DFT results

AM05 run on L10-ordered MnGa, external pressure of 9 GPa finished: computed band gap Eg = 0.00 eV
r²SCAN run on monoclinic TaPt₃Se₈ [P2/m] (remark: doubtful: the average over energy may be far from the value at the Fermi level itself, and can even change the other way) finished: density of states within about 0.4 eV of the Fermi energy = 0.332 states/eV per atom